When the B1 sodium hydride (100)/cubic indium antimonide (110) interface is calculated with r2SCAN+rVV10, the work of separation W_sep is 0.342 J m⁻², the shortest nearest-neighbor distance across the interface is 1.91 Å and the interface dipole Δ is -1.77 eV.
When the orthorhombic ruthenium diphosphide (101)/monoclinic gallium oxide (100) interface is calculated with r2SCAN+rVV10, the work of separation W_sep is 0.887 J m⁻², the shortest nearest-neighbor distance across the interface is 1.84 Å and the interface dipole Δ is 0.917 eV.